First-principles data

- SnSb2Te4 (R-3m): HSEsol computed smallest direct gap 0.244 eV
- Sn2AgPd2 (P3m1): PBEsol lattice constant a 4.434 Å, lattice constant c 5.602 Å
- BiSbSeTe2, neutral Te vacancy (next to 2 Bi and 1 Sb) in a sheet, 20-atom cell: HSE06 computed widest gap near the Fermi level 0.860 eV, computed gap between filled and empty levels 0.860 eV
- VTiHf2O8 (Cmm2), neutral vanadium on the Hf site (site 2 of 2), supercell of 24 atoms: PBEsol density of states within about 0.4 eV of the Fermi level 0.325 states/eV per atom, spin polarisation near the Fermi level 93.89 %, net spin moment of the cell 2.999 μB, largest spin moment on one atom 1.108 μB
- Zn2SiGeAs4 (I-4): PBE0 computed band gap 1.73 eV
- AlGaIn2N4 (Pm): PBE highest zone-centre vibration of the computed cell 660.1 cm⁻¹, energy of mixing from Ga3AlN4 and In3AlN4 in the Pm structure -1.124 meV/atom
- Nb5CN4 (I4/m), neutral Nb vacancy (next to 2 C and 4 N), supercell of 30 atoms: PBE mean outward shift of the defect site's first shell of neighbours -0.034 Å, largest shift of a host atom 0.248 Å
- Sc2YF9 (P-3m1): LDA (remark: doubtful) hole mass (harmonic mean over directions) 3.727 m_e
- Lu2GeSiO7 (Cm): SCAN electron effective mass 0.43 m_e
- AlGa2As3, (11-20)-oriented film, t_film ≈ 8 Å, surface ∥ parent {110}_cubic, outermost As → Sb: LDA electron affinity 4.27 eV
- Si4Ge3Sn (P1): HSE06@PBE computed widest gap near the Fermi level 0.812 eV, computed gap between filled and empty levels 0.812 eV
- In4PAs3 (R3m), neutral As vacancy (site 1 of 3), 32-atom cell: PBEsol mean outward shift of the defect site's first shell of neighbours -0.188 Å, largest shift of a host atom 0.330 Å